Simulation summary

When the Fe(In) defect in bixbyite In2O3 (charge +1, spin 2, on the In site with 6 O at a mean 2.19 Å, about C2 symmetry, nucleus: O with 1 Fe at 2.03 Å and 3 In at 2.17 to 2.24 Å, 2.03 Å from the atom with the most spin, mean of 2 alike) is calculated with PBEsol on HSE06 geometries, the ¹⁷O isotropic hyperfine coupling constant is -3.18 MHz, the A_dip(¹⁷O) (A∥ = A_iso + 2A_dip) is 0.23 MHz, the ¹⁷O CQ is -2.30 MHz and the Voronoi atomic spin population ρ is 0.019 electrons. We ran PBEsol on r²SCAN+rVV10 geometries on an unsupported (110) slab of rutile TiO2 (space group P42/mnm) containing 4 cation layers (2×1 cell, with 2 HCl taken up on each face per 38 Å² cell) (remark: not checked against measurements; sensitive to the arrangement of H) and found that its unsigned vacuum potential jump ΔV_vac between opposite faces is 0.02 eV. When the gas-phase ligand exchange MoO2Br2 + Al(CH3)3 → MoO2(CH3)Br + Al(CH3)2Br is calculated with ωB97X-D3(BJ), the d(Mo-Br) for the reacting bond of reactant 1 is 2.38 Å, the Mayer bond order (MBO) of the reactive Mo–Br bond in the first reactant is 1.03, the Hirshfeld charge of Mo in the first reactant is 0.83 e, the d(Al–C) of the reacting bond in the second reactant is 1.96 Å, the Al–C Mayer bond order in the second reactant (reacting bond) is 1.05 and the Hirshfeld atomic charge q(Al) in the second reactant is 0.59 e. When the etch step *HfF3 + HF(g) → *HfF3-F + H (on 1 O) (HF splitting its H-F bond; once the site has reacted with 3 HF) on bare amorphous HfO2 (1.19 nm² cell) is calculated with rev-vdW-DF2//r²SCAN+rVV10 (remark: not checked against measurements; a higher saddle may lie on the way; a lower path may exist; one patch of a glass that a learned potential made), the activation energy from the adsorbed state is 1.27 eV and the ETS − E_separated reactants is 0.22 eV.